Calculated properties

Task: estimate the PET-OMat-S+D3(BJ) (machine-learned potential) result for triclinic AuN2Te (P-1).
Answer: G_Hill 3.99 GPa, VRH Young's modulus 10.48 GPa and polycrystalline Poisson's ratio ν (Hill average) 0.313

Q: What does MACE-MPA-0 (machine-learned potential) give for Cr4Fe8AlGa3 (P-43m)?
A: The G_Hill is 47.10 GPa, the VRH Young's modulus is 127.2 GPa, the highest phonon frequency at q = 0 for the cell used in the calculation is 330.5 cm⁻¹, the enthalpy of mixing ΔH_mix from the F-43m end members CrFe2Al and CrFe2Ga is 2.672 meV atom⁻¹ and the polycrystalline Poisson's ratio ν (Hill average) is 0.350.

Q: What does PET-OMat-S (machine-learned potential) give for Ti2ZnGe3 (Amm2)?
A: The G_Hill is 66.85 GPa, the VRH Young's modulus is 165.5 GPa, the polycrystalline Poisson's ratio ν (Hill average) is 0.238, the polycrystalline longitudinal sound velocity is 5.450 km/s, the speed of sound (shear waves, polycrystal) is 3.197 km/s and the Debye characteristic temperature from elastic data is 418.4 K.

Q: What does DFT (PBEsol) give for tetragonal Tl2MnSiSe4 (I-42m) (remark: not the ground state)?
A: The G_Hill is 13.41 GPa, the VRH Young's modulus is 35.31 GPa, the C11 is 47.38 GPa, the C12 is 21.11 GPa, the C13 is 20.10 GPa and the C33 is 76.94 GPa.

Q: What does PET-MAD-S 1.6 (machine-learned potential) give for tetragonal BaAl2Po4 (I422)?
A: The G_Hill is 13.50 GPa, the VRH Young's modulus is 33.52 GPa, the C11 is 31.96 GPa, the C12 is 14.81 GPa, the C13 is 13.08 GPa and the C33 is 52.06 GPa.

Q: What does DFT (PBEsol) give for orthorhombic RbTl2F7 (Cmmm) (remark: doubtful: two programs disagree under PBEsol)?
A: The G_Hill is 20.99 GPa, the VRH Young's modulus is 56.15 GPa, the polycrystalline Poisson's ratio ν (Hill average) is 0.338, the polycrystalline longitudinal sound velocity is 3.722 km/s, the speed of sound (shear waves, polycrystal) is 1.843 km/s and the Debye characteristic temperature from elastic data is 240.2 K.

Q: What does PET-OMat-S (machine-learned potential) give for Ti2Co6B (Fm-3m)?
A: The G_Hill is 99.44 GPa, the VRH Young's modulus is 256.6 GPa, the C11 is 335.2 GPa, the C12 is 138.2 GPa, the C44 is 100.0 GPa and the polycrystalline Poisson's ratio ν (Hill average) is 0.290.

Task: estimate the SevenNet-l3i5 (machine-learned potential) result for orthorhombic BeCd2O3 (Cmc21).
Answer: G_Hill 39.20 GPa, VRH Young's modulus 106.3 GPa, polycrystalline Poisson's ratio ν (Hill average) 0.356, polycrystalline longitudinal sound velocity 5.302 km/s, speed of sound (shear waves, polycrystal) 2.509 km/s and Debye characteristic temperature from elastic data 361.9 K